GW (G0W0@PBE) run on Fe4SbAs3S4 (P1) finished: computed E_gap = 1.0 eV
GFN1-xTB (tight binding) run on Ga₂PAs (Pmn2₁) finished: B_0 = 63 GPa